With r²SCAN, we obtain for platinum replacing silicon (PtSi) in 4H-silicon carbide (4H, hexagonal Si site, charge state +2) an off-center displacement of Pt of 0.02 Å.

Calculations on platinum replacing silicon (PtSi) in β-silicon nitride [P6₃/m, #176] (relaxed off-site Pt configuration, -4 charge state) with r²SCAN yield an off-center displacement of Pt of 0.81 Å.